Within HSE06 hybrid DFT, Sr(VO)2(PO4)2 (Fdd2) is found to have a calculated minimum vertical gap between the valence and conduction bands of 3.25 eV.

EuY$_3$S$_6$ (P2$_1$/m, no. 11) was studied in HSE06 hybrid DFT, where its calculated minimum vertical gap between the valence and conduction bands equals 0.17 eV.